Calculated properties

PBEsol+D3(BJ) predicts that the (1 1 0) 3C-SiC surface (film thickness: 6.2 Å, termination: H) has an electron affinity χ of 2.80 eV.
GGA-PBEsol gives a (10-10) film of Sr2MgH6 (about 9 Å thick (on the ordered crystal's own axes), with I for the outermost H) an electron affinity χ of 3.20 eV.
r²SCAN predicts that the (1 1 0) cubic InN surface (space group F-43m) (slab thickness = 5.3 Å) has an electron affinity χ of 4.52 eV. In experiments on InN (P63mc), the electron affinity is 5.8 eV (approximate value).
r²SCAN gives the (0 1 0) monoclinic ordered Ga0.75Al0.25As0.5P0.5 surface (space group Cm) (slab thickness = 7.9 Å) an electron affinity χ of 4.06 eV.
PBE0@PBE gives the (11-20) trigonal ordered Al0.5Ga0.5N surface (space group P3m1) (slab thickness = 9.4 Å) an electron affinity χ of 2.78 eV.
GGA-PBE predicts that an atomically thin sheet of ordered Sb2S1.5Te1.5 (remark: doubtful) has an electron affinity χ of 5.03 eV.
HSE predicts that an atomically thin sheet of Bi2Sb4Se3Te6 has an electron affinity χ of 4.39 eV.
LDA gives the (0 1 0) polar orthorhombic ZrO2 surface (slab thickness = 15.3 Å) an electron affinity χ of 3.97 eV. Experiment gives ZrO2 (phase not stated) an electron affinity of 2.4 eV.
GGA-PBE predicts that the (1 0 0) antiferrodistortive SrTiO3 surface (slab thickness = 5.6 Å) has an electron affinity χ of 2.35 eV. When SrTiO3 (Pm-3m) is measured, the electron affinity is 3.9 eV.
LDA gives the (110) surface of chalcopyrite LiInTe2 (space group I-42d) (9.2 Å film) an electron affinity χ of 4.24 eV.
LAK gives the (110) surface of NaC (space group I41/acd) (7.1 Å film) an electron affinity χ of 1.52 eV.
GGA-PBEsol predicts that the (010) surface of Cd2MnS3 (space group Imm2) (18.1 Å film) has an electron affinity χ of 4.45 eV.
HSE06@PBE predicts that the (11-20) trigonal ordered AlP0.5As0.5 surface (space group P3m1) (slab thickness = 7.9 Å) has an electron affinity χ of 3.55 eV.
HSE06@PBE predicts that an atomically thin sheet of rhombohedral BiSbTe3 (space group R3m) (3L) (remark: doubtful) has an electron affinity χ of 4.30 eV.
GGA-PBE gives the (11-20) surface of LaYO3 (space group P3m1) (5.7 Å film) an electron affinity χ of 1.24 eV.
GGA-PBEsol gives the (0 0 1) orthorhombic HfO2 surface (space group Pbca) (slab thickness = 10.2 Å) an electron affinity χ of 3.55 eV. As measured, HfO2 (phase not stated) has an electron affinity of 2.5 eV.
r2SCAN+D4 gives the (11-20) rhombohedral ordered GaP0.6As0.4 surface (space group R3m) (slab thickness = 5.9 Å) an electron affinity χ of 4.82 eV.
rVV10 gives an atomically thin sheet of orthorhombic MnCrAl2O4Cl4 (space group Fmm2) (2L) (remark: doubtful) an electron affinity χ of 5.98 eV.
LDA predicts that the (11-20) trigonal ordered Cd0.5Zn0.5S0.5Se0.5 surface (space group P3m1) (slab thickness = 8.0 Å) has an electron affinity χ of 4.00 eV.
GGA-PBE gives the (1 0 0) orthorhombic Cd3SSeTe surface (space group Imm2) (slab thickness = 6.6 Å) an electron affinity χ of 4.17 eV.
HSE06@PBE gives an atomically thin sheet of orthorhombic TlI (4L) an electron affinity χ of 2.81 eV. Experimentally, TlI (Cmcm) has an electron affinity of 3 eV (p-type).
rev-vdW-DF2 gives an atomically thin sheet of monoclinic Hf2ZrSe6 (space group C2/m) (2L) an electron affinity χ of 5.31 eV.
LDA gives an atomically thin sheet of rhombohedral Sb2SeTe2 (space group R-3m) (2L) an electron affinity χ of 4.97 eV.
GGA-PBE gives an atomically thin sheet of Pd3SeS5 (remark: doubtful) an electron affinity χ of 5.09 eV.
HSE gives a sheet of BN (space group P-6m2) (2 layers) (remark: doubtful) an electron affinity χ of 0.91 eV. Experimentally, BN (cubic, F-43m) has an electron affinity of -0.3 eV.
GGA-PBEsol predicts that an atomically thin sheet of Janus PtSSe (2L) (remark: doubtful) has an electron affinity χ of 5.35 eV.
GGA-PBEsol gives the (11-20) rhombohedral ZnSiN2 surface (space group R3m) (slab thickness = 7.6 Å) an electron affinity χ of 4.34 eV.
PBE+D3(BJ) gives the (11-20) hexagonal ZnS surface (slab thickness = 7.6 Å) an electron affinity χ of 3.43 eV. As measured, ZnS (zincblende, F-43m) has an electron affinity of 3.9 eV.
GGA-PBEsol gives the (1 1 0) cubic InBi surface (space group F-43m) (slab thickness = 7.3 Å) an electron affinity χ of 4.17 eV.
PBE0@PBE predicts that the (10-11) trigonal Li2HfN2 surface (space group P-3m1) (slab thickness = 7.5 Å) has an electron affinity χ of 1.70 eV.
GGA-PBE gives the (0 0 1) cubic Na3SbSe4 surface (slab thickness = 18.5 Å) an electron affinity χ of 4.52 eV.
RPBE predicts that the (0 0 1) monoclinic ordered Hf0.5Ti0.5O2 surface (space group P2/c) (slab thickness = 10.2 Å) has an electron affinity χ of 3.64 eV.